Simulation summary

Within r2SCAN+rVV10, a surface Si atom (bonded to 2 Co and 2 Si, and to S of the adsorbate; level with the adsorbate-free surface's top heavy atom; one of 2 alike) beside adsorbed atomic S on bare CoSi2(111), ending in a Si-Co-Si trilayer (coverage 0.91 per nm²) (remark: a bond of the surface opens) is found to have a smallest bond length d(Si–Co) of 2.26 Å, a maximum bond distance r_max(Si–Co) of 2.27 Å, a min. Si-Si bond distance of 2.57 Å, a maximum bond distance r_max(Si–Si) of 2.59 Å and a length of the Si-S bond to the adsorbed species of 2.34 Å.